Computed values

B2 InPd, at 10 GPa / DFT (PBEsol) / length of lattice vector a: 3.183 Å / mass per unit volume: 11.39 g/cm^3 / mean distance to the closest neighbouring atom: 2.757 Å / minimum first-shell coordination distance d_min of In: 2.757 Å / longest In bond length in the first coordination shell: 2.757 Å / ΔV/V_0: -5.954 % [experimental value: InPd (CsCl type, Pm-3m) at ambient pressure: a = 3.246 Å]
ordered Ge0.75Si0.25O2 [R-3, no. 148] / DFT (r2SCAN) / length of lattice vector a: 6.509 Å / lattice parameter c: 8.148 Å / mass per unit volume: 6.232 g/cm^3 / mean distance to the closest neighbouring atom: 1.844 Å / minimum first-shell coordination distance d_min of Ge: 1.884 Å / longest Ge bond length in the first coordination shell: 1.950 Å
PbTi2GeO6 [P4mm] / rev-vdW-DF2 / length of lattice vector a: 3.807 Å / lattice parameter c: 8.987 Å / mass per unit volume: 6.013 g/cm^3 / mean distance to the closest neighbouring atom: 1.956 Å
C2InScZn [P-4m2, no. 115] / DFT (PBE) / length of lattice vector a: 3.815 Å / lattice parameter c: 5.363 Å / mass per unit volume: 5.302 g/cm^3 / mean distance to the closest neighbouring atom: 2.269 Å
La5Co3Al2 [I213] / DFT (PBE) / length of lattice vector a: 9.801 Å
molybdenum monocarbide (MoC) [P6_3/mmc, no. 194], at 10 GPa / DFT (PBE) / length of lattice vector a: 2.884 Å / lattice parameter c: 5.678 Å / mass per unit volume: 8.766 g/cm^3 / mean distance to the closest neighbouring atom: 2.188 Å / shortest Mo nearest-neighbor distance: 2.188 Å [experimental value: MoC (hcp) at ambient pressure: density = 8.58 g/cm³]
B4Ni2Rh3 [P6_3/mmc, no. 194] / DFT (PBE) / length of lattice vector a: 3.332 Å / lattice parameter c: 18.96 Å
IrCo [R-3m], +1.2% uniaxial strain along [0001] / DFT (PBEsol) / length of lattice vector a: 2.628 Å / lattice parameter c: 12.61 Å / mass per unit volume: 16.60 g/cm^3 / mean distance to the closest neighbouring atom: 2.592 Å / minimum first-shell coordination distance d_min of Ir: 2.592 Å / longest Ir bond length in the first coordination shell: 2.628 Å
BaNiSe2 [R-3m], +2% biaxial strain in the (0001) plane / DFT (PBEsol) / length of lattice vector a: 4.170 Å / lattice parameter c: 19.08 Å / mass per unit volume: 6.139 g/cm^3 / mean distance to the closest neighbouring atom: 2.783 Å / minimum first-shell coordination distance d_min of Ni: 2.654 Å / longest Ni bond length in the first coordination shell: 2.654 Å
VW2 [Fmmm, no. 69], +0.8% biaxial strain in the (001) plane / DFT (PBEsol) / length of lattice vector a: 3.124 Å / lattice parameter b: 4.464 Å / lattice parameter c: 12.89 Å / mass per unit volume: 15.47 g/cm^3 / mean distance to the closest neighbouring atom: 2.624 Å / minimum first-shell coordination distance d_min of W: 2.624 Å
zirconium nitride (ZrN) [P6_3/mmc, no. 194], -0.5% biaxial strain in the (0001) plane / DFT (PBE) / length of lattice vector a: 3.178 Å / lattice parameter c: 5.508 Å / mass per unit volume: 7.255 g/cm^3 / mean distance to the closest neighbouring atom: 2.294 Å / minimum first-shell coordination distance d_min of N: 2.294 Å / longest N bond length in the first coordination shell: 2.294 Å [experimental value: unstrained ZrN (NaCl type, Fm-3m): density = 7.349 g/cm³ (X-ray density)]
Cr4LiMn3O12 [Im-3, no. 204] / PBE+U / length of lattice vector a: 7.414 Å